{"formula": "vacancy on the hcp Ru(101̄1) surface", "case": "in a larger cell of 144 sites, ideal cut, lowest-energy termination", "xc": "RPBE", "remark": "not checked against measurements", "formation energy E_f, bulk reference [eV]": 1.07}
{"formula": "α-cristobalite SiO₂(101) surface with 4.9 single silanol groups per nm²", "case": "Cl atom (bonded to Ta; Cl-Ta 2.35 Å; one of 4 alike) of intact adsorbed TaCl5, coverage 0.61 × 10¹⁴ cm⁻²", "xc": "PBEsol ΔSCF on r2SCAN+rVV10 geometries", "remark": "not checked against measurements", "Cl 2p3/2 core-level shift relative to Cl bonded to Ta in gas-phase TaCl₅ (heavy-atom neighbor at 2.27 Å) [eV]": -1.50}
{"formula": "pseudomorphic Mo on Rh(111)", "case": "1 monolayer", "xc": "r2SCAN+rVV10", "remark": "the slab's magnetism may be an artefact", "work function (WF) [eV]": 5.45, "closest film–substrate contact to Rh, first film layer [Å]": 2.63, "Bader charge per atom in the first layer [e]": 0.28, "size of the outermost atomic layer's Hirshfeld spin moment, per atom [μB]": 0.00, "d-band center of the top layer relative to the Fermi level [eV]": -0.15}
{"formula": "gaseous Zr(NH2)2", "case": "name: diamidozirconium", "xc": "ωB97M-V without VV10//ωB97X-D3(BJ)", "remark": "not checked against measurements; a ground state's spin is unsure; spin-contaminated", "static electronic polarizability (α_xx + α_yy + α_zz)/3 [Å3]": 15.6}
{"formula": "cubic AsGa", "case": "Li_{Ga}, charge state -2, free-carrier scattering neglected, defect concentration 1 × 10²⁰ cm⁻³, T = 300 K, RTA", "xc": "r2SCAN + T-matrix and Boltzmann transport", "remark": "this method missed its lab check on dopants that give free carriers; the defect's scattering is probably a little low; the change in the bonds probably reaches beyond the atoms calculated", "phonon frequency at 50% cumulative lattice thermal conductivity [THz]": 1.4, "phonon MFP Λ at κ_cum/κ_L = 50% [nm]": 210}
{"formula": "an isolated pair of neutral Mo and Bi atoms", "case": "lowest electronic state found, relative to the separate atoms", "xc": "scalar-relativistic PBE0", "remark": "not checked against measurements; lacks spin-orbit coupling, which matters here", "interaction energy at a separation of 2 Å [eV]": 3.266, "interaction energy at a separation of 2.2 Å [eV]": -0.063, "interaction energy at a separation of 2.4 Å [eV]": -1.319}
{"formula": "amorphous gallium zinc oxide with an atomic Ga:Zn ratio of 1:2", "case": "Ga atom (bonded to 4 O; 3.98 Å from the defect) at an O vacancy holding one H (charge -1; as H on metal; the missing O was bonded to 2 Ga and 1 Zn; nearest metals Ga at 1.6 Å, Ga at 1.7 Å, Zn at 2.1 Å, Zn at 2.6 Å and Zn at 3.5 Å)", "xc": "r2SCAN", "remark": "not checked against measurements; a learned potential made the glass; metals trap two of the electrons, and in HSE06 such forms are almost never as stable as charge +1; without the cell's charged background, about 0.2 eV higher per unit of positive charge; with the core hole its sign may differ", "initial-state Ga 1s core-level binding energy shift relative to the Ga average in the defect-free film [eV]": 0.28, "Ga 1s binding energy shift in the initial-state approximation, relative to the same atom without the defect [eV]": -0.06}
{"formula": "gas-phase reaction InH2I → InH + HI", "xc": "transition-state theory on ωB97M-V//PBE0-D3(BJ)", "remark": "not checked against measurements", "lg(k∞/s⁻¹) at T = 200 °C": -7.0, "lg(k∞/s⁻¹) at T = 300 °C": -3.4, "lg(k∞/s⁻¹) at T = 400 °C": -0.8}
{"formula": "gas-phase ligand-exchange reaction Al(CH₃)₂Cl + Al(C₂H₅)₃ → Al(C₂H₅)(CH₃)Cl + Al(C₂H₅)₂(CH₃)", "xc": "ωB97X-D3(BJ)", "Al–C bond distance (reacting bond, first reactant) [Å]": 1.94, "Mayer bond order in reactant 1 of the Al–C bond involved in the reaction": 1.10, "first reactant's Hirshfeld charge on aluminum [e]": 0.58, "Al–C bond length (reacting bond, second reactant) [Å]": 1.96, "Mayer bond order of the second reactant's reacting aluminum–carbon bond": 1.03, "aluminum partial charge in reactant 2 (Hirshfeld scheme) [e]": 0.57}
{"formula": "wurtzite ZnO co-doped with Na (8.33% of cation sites) and Ga (8.33% of cation sites)", "case": "no applied stress, one SQS realization with cell contents Zn₄₀Na₄Ga₄O₄₈", "xc": "r2SCAN+rVV10", "density [g cm⁻³]": 5.453, "effective frequency of polar phonons polarised perpendicular to c [cm⁻¹]": 390, "effective polar phonon frequency (∥ c) [cm⁻¹]": 362}
{"formula": "Ca-substituted m-phase Hf₀.₅Zr₀.₅O₂ (P21/c) with a Ca cation fraction of 3.12% and a compensating O-vacancy fraction of 1.56%", "case": "Zr₁₆Hf₁₅CaO₆₃ SQS supercell, one configuration, matched to the polar phase's (111) plane at +1% biaxial strain, own lowest-energy orientation", "xc": "r2SCAN+rVV10", "effective coordination number (ECN) of O": 3.4, "average bond length of O [Å]": 2.124}
{"formula": "gas-phase reaction BiH3 + NH3 → BiH2(NH2) + H2", "xc": "transition-state theory on ωB97M(2)//PBE0-D3(BJ)", "remark": "not checked against measurements; the barrier from the reactants' complex may be much higher", "base-10 logarithm of the per-molecule reaction rate in s⁻¹ at 200 °C and p(co-reactant) = 100 Pa": -16.6, "base-10 logarithm of the per-molecule reaction rate in s⁻¹ at 300 °C and p(co-reactant) = 100 Pa": -13.0, "base-10 logarithm of the per-molecule reaction rate in s⁻¹ at 400 °C and p(co-reactant) = 100 Pa": -10.5}
{"formula": "alpha-Al2O3", "sg": "R-3c", "case": "C on O's site next to interstitial Cu, charge -1, C1 symmetry, local vibrational mode: the 2nd highest of 2", "xc": "PBEsol at r2SCAN's lattice", "remark": "its lab check passed, but had no case like this", "harmonic vibrational wavenumber [cm⁻¹]": 923}
{"formula": "N_O in amorphous In-Ga oxide (In:Ga = 1:2)", "case": "O site, first coordination shell in the undefected structure: 3 Ga at 1.87, 1.88, 2.04 Å", "xc": "HSE06 (relaxed in HSE06)", "remark": "a learned potential made the glass; not checked against measurements, and a related check on crystals missed; one site in one model", "effective electron–electron correlation energy U [eV]": -0.06}
{"formula": "Al(iPr-amd)I2 adsorbed on Al-terminated θ-CuAl2(001)", "case": "iPr-amd: N,N'-diisopropylacetamidinate", "xc": "RPBE//rev-vdW-DF2", "remark": "the same calculation in rev-vdW-DF2 missed its lab check; some starts fell apart, so it may be short-lived", "adsorption energy, with more negative values meaning stronger binding [eV]": 1.08, "E_form (ref. Al(s), CH₄(g), NH₃(g), HI(g), H₂(g)) [eV]": 6.27}
{"formula": "bare Mo(110)", "case": "reaction MoO2Cl2 → MoO2Cl* + Cl* at a full inhibitor layer of butanoic acid (bound by nPrCOOH → C4H7O* + O* + ½ H2; 3.9 per nm²), less one molecule per cell,, 1.54 nm² cell, gas at 10 Pa", "xc": "transition-state theory on optB88-vdW//r2SCAN+rVV10", "remark": "not checked against measurements; the product can fall back, so it assumes a further step that takes 1 s; with estimated vibrations", "log10 of the net rate per site in s⁻¹ at 250 °C, ignoring competing reactions": -3.8, "log10 of the net rate per site in s⁻¹ at 400 °C, ignoring competing reactions": -3.0, "log10 of the net rate per site in s⁻¹ at 550 °C, ignoring competing reactions": -2.5}
{"formula": "amorphous gallium zinc oxide with an atomic Ga:Zn ratio of 2:1", "case": "O vacancy holding one H (charge 0; as H on metal; the missing O was bonded to 3 Ga; nearest metals Ga at 1.7 Å, Ga at 1.9 Å, Ga at 2.2 Å, Zn at 3.1 Å and Ga at 3.1 Å)", "xc": "r2SCAN", "remark": "not checked against measurements; a learned potential made the glass; this form is never the stable one in HSE06", "overall ESR hyperfine broadening from In, Ga and H nuclei (standard deviation σ) [mT]": 99.9, "standard deviation of the full EPR spectrum due to In, Ga and H hyperfine splittings excluding the largest-contributing nucleus [mT]": 18.3, "spin-density participation ratio normalised to a cell of about 170 atoms": 0.038}
{"formula": "CH₃CH₂CHCH₂* dissociation to CH₃CH₂CHCH* + H* on Si-terminated PtSi(011) (cell axes ordered b < a < c)", "xc": "optB88-vdW//rev-vdW-DF2", "remark": "the same calculation in rev-vdW-DF2 missed its lab check", "intrinsic activation energy of the surface step, from the adsorbed reactant [eV]": 1.67, "transition-state energy referenced to the vapor-phase reactant [eV]": -0.16}
{"formula": "hexagonal La₂O₃", "case": "Coᵢ, ground-state configuration along the migration path", "xc": "HSE06", "remark": "a rival form or path lies close; the supercell may bias an open shell's anisotropy; not checked against measurements", "lowest principal elastic dipole moment at charge 0 (positive sign: defect expands the lattice) [eV]": 14.1, "intermediate principal elastic dipole component, charge 0 (sign convention: positive = expansive) [eV]": 16.4, "P_1 in the 0 charge state (elastic dipole principal values ordered P_1 ≥ P_2 ≥ P_3, positive for dilatation of the crystal) [eV]": 21.4}
{"formula": "N-decorated O vacancy near the interface of amorphous Al₂O₃ on amorphous In₃GaZn₂O₈", "case": "within non-crystalline In₃GaZn₂O₈, 2.6 Å from interface no. 1", "xc": "HISS", "remark": "one site in one model; a metastable level in HSE06; the glass itself may hold the carrier; includes a wider rearrangement of the stack; the same calculation in HSE06 missed its lab check", "Fermi level above the amorphous In₃GaZn₂O₈ VBM at which charge states +2 and +1 have equal formation energy [eV]": 2.63}
{"formula": "gas-phase dissociative ionization e⁻ + GeMe2(NMe2) → GeMe(NMe2)⁺ + CH3 + 2 e⁻", "xc": "B2GP-PLYP-D3(BJ)//ωB97X-D3(BJ)", "remark": "not checked against measurements", "thermochemical reaction threshold ΔE(0 K) [eV]": 9.19}
{"formula": "gas-phase reaction Ru(C6H6) + C6H5OH → RuH(OC6H5)(C6H6)", "case": "second reactant: a molecular model of a phenolic hydroxyl; surface modeled: an oxidised carbon mask, or a resist", "xc": "ωB97X-D3(BJ)", "H–O bond length (reacting bond, second reactant) [Å]": 0.96, "Mayer bond order of the second reactant's reacting hydrogen–oxygen bond": 0.96}
{"formula": "Si–O bond cleavage in Si(OH)F₂-OSi(OH)₃ (SiO₂ cluster model) by HF₂⁻ and NH₄⁺ in aqueous solution", "case": "microsolvated by 3 additional H2O, c(preassociated etchant) = 1 mol/L, associative path", "xc": "LC-ωPBE-D3(BJ)/SMD//B3LYP-D4", "remark": "this method missed its lab check; in ωB97M-V/SMD it lies below a neighboring minimum, so is no barrier from that side", "ΔG‡ for H transfer via TS3 measured from the separated reactants at 25 °C [kJ mol⁻¹]": -1.1}
{"formula": "Si in place of one Rh atom 0.5 Å below the Si-terminated MnP-type RhSi(011) surface", "case": "axes b < a < c, Si relaxes off the site", "xc": "BEEF-vdW on rescaled rev-vdW-DF2 geometries", "remark": "the same calculation in rev-vdW-DF2 missed its lab check on pure metals", "reaction energy ΔE for host + Si(s) → Si-substituted host + Rh(s) [eV]": 2.00}
{"formula": "amorphous InGaZnO4 (cooled at 3 K/ps)", "case": "O atom (bonded to 2 In and 2 Zn; 3.88 Å from the defect) at interstitial H (charge +1; as a hydroxyl; nearest metals Ga at 2.3 Å, In at 2.5 Å, In at 2.8 Å, In at 3.1 Å and Zn at 3.2 Å)", "xc": "LAK on r2SCAN geometries", "remark": "such values missed their lab check; a learned potential made the glass", "oxygen-17 quadrupolar coupling C_Q [MHz]": 1.12}
{"formula": "Si(111) with one H on each top Si atom", "case": "etch step (*Si)3SiF + HCl(g) → (*Si)2SiClF + *SiH (HCl breaking the Si-Si back bond), 1.15 nm² slab cell", "xc": "ωB97M-V//r2SCAN+rVV10", "remark": "r2SCAN+rVV10 missed its lab check on barriers", "intrinsic activation energy (relative to the adsorbed reactant) [eV]": 1.99, "relative energy of the transition state, with the separated reactants as zero [eV]": 1.78, "reverse barrier [eV]": 2.06}
{"formula": "Si–N bond cleavage by HF together with H₃O⁺ in the silicon nitride cluster model Si(NHSiH₃)₂(NH₂)-NH₂ in aqueous solution", "case": "microsolvated by 3 additional H2O, c(preassociated etchant) = 1 mol/L, associative path", "xc": "r2SCAN-D4/SMD//B3LYP-D4", "remark": "this method missed its lab check; no saddle was found, so a constrained structure stands in for it", "free energy at 25 °C of the third activated complex (cleavage of the Si-N bond) with the separated reactants taken as zero [kJ mol⁻¹]": -56.8}
{"formula": "hafnon (HfO₄Si)", "case": "B_{Si}, charge -1, D2d symmetry, local vibrational mode: the highest of 3, in a phonon gap", "xc": "RPBE at r2SCAN's lattice", "remark": "its lab check passed, but had no case like this", "harmonic vibrational wavenumber [cm⁻¹]": 826}
{"formula": "the reaction cyclo[CHCHCHCHCHCHCHCH]* → CHCHCHCHCHCHCHCH* on Cu(111)", "xc": "RPBE//rev-vdW-DF2", "remark": "not checked against measurements", "energy change of the surface reaction, each species adsorbed on its own [eV]": 1.28}
{"formula": "V_O–2H complex near the a-Al₂O₃/bixbyite In₂O₃(001) interface", "case": "0.0 Å inside the bixbyite In₂O₃ layer, measured from interface 1", "xc": "TASK", "remark": "one site in one model; a metastable level in HSE06; the passivant doesn't stay bonded at the defect; a nearby site is lower; a lower state of another sort isn't counted; its depth differs with its charge; the same calculation in HSE06 missed its lab check", "E(+4/+3) − E_V in bixbyite In₂O₃ [eV]": 1.73}
{"formula": "monoclinic HfO2", "sg": "P21/c", "case": "interstitial H next to interstitial O, charge -1", "xc": "r2SCAN", "Bader partial charge q on one oxygen atom lying 0.5 Å from the defect center [e]": -1.30, "average Bader charge of 2 O atoms 2.2 Å from the defect center [e]": -1.33, "Bader partial charge q on one oxygen atom lying 2.3 Å from the defect center [e]": -1.27, "average Bader charge of 3 Hf atoms 2.4 Å from the defect center [e]": 2.65, "Bader partial charge q on one oxygen atom lying 2.4 Å from the defect center [e]": -1.37, "Bader partial charge q on one oxygen atom lying 2.6 Å from the defect center [e]": -1.35}
{"formula": "O-covered Ir(111) (0.25 ML, fcc sites, 2×2)", "case": "Si atom (bonded to 2 H and 2 I, and to O of the surface) of intact adsorbed SiH2I2, coverage 0.98 × 10¹⁴ cm⁻²", "xc": "PBEsol ΔSCF on r2SCAN+rVV10 geometries", "remark": "not checked against measurements; at best metastable, as a reacted form is lower", "work-function-corrected Si 2p3/2 BE shift (adsorbate-free surface Φ added) relative to Si coordinated by 2 H and 2 I in gas-phase SiH₂I₂ [eV]": -1.71}